Calculations on orthorhombic Sr4Ir2Pt2C3N in Fmmm with MACE-MPA-0 (machine-learned potential) (remark: doubtful: the cell and its end members may not have kept one structure) yield an alloy formation enthalpy from the Pmmm parent compounds Sr2IrPtN2 and Sr2IrPtC2 of -18.59 meV atom⁻¹.